First-principles data

## Mg–V pair (neutral atoms, isolated), lowest electronic state found, head-on collision, by centre-of-mass energy
scalar-relativistic Hartree-Fock results
remark: not checked against measurements
internuclear separation at closest approach for E = 1000 eV: 0.4213 Å
internuclear separation at closest approach for E = 3000 eV: 0.2683 Å